With HSE06, we obtain for a V_O+2H complex in a-InGaZnO4 (16 electron-trapping sites sampled, Fermi level at the CBM) (remark: a learned potential made the glass; not checked against measurements) a fraction of sites with stable charge state +2 of 100 %.